[PBEsol] Hf-doped wurtzite Al0.67Sc0.33N with Hf on 12.5% of cation sites and charge-compensating vacancies on 4.17% of cation sites, zero external stress, random alloy modelled by one Al24Sc16Hf6N48 SQS, no domain walls (remark: the same calculation in r2SCAN+rVV10 missed its lab check): piezoelectric charge constant d31 = -28.1 pm/V, piezoelectric charge constant d15 = -0.9 pm/V
[LDA] wurtzite-type AlN with Sc substituting 50% of the cations in c-axis-oriented columns, σ = 0, Al24Sc24N48 supercell, monodomain (remark: uncertain, as one strain is very soft): piezoelectric charge constant d31 = -58.6 pm/V, piezoelectric charge constant d15 = -0.7 pm/V